Calculated properties

| Crystal | System | Theory | Remark | RMS field spread σB of the whole In, Ga and H EPR hyperfine pattern about its center of gravity [mT] | Second-moment width √M2 of the full In, Ga and H ESR hyperfine envelope omitting the nucleus with the largest share of M2 [mT] | Normalized participation ratio of the spin density (~170-atom cell) |
|---|---|---|---|---|---|---|
| low-density a-InGaZnO₄ (ρ = 5.24 g/cm³) | O vacancy (charge +1; the missing O was bonded to 2 Ga and 2 Zn; nearest metals Ga at 1.7 Å, Ga at 1.9 Å, Zn at 2.5 Å, Zn at 3.3 Å and Zn at 3.7 Å) | HSE06 on r2SCAN geometries | not checked against measurements; a learned potential made the glass; this form is never the stable one in HSE06 | 50.2 | 29.5 | 0.044 |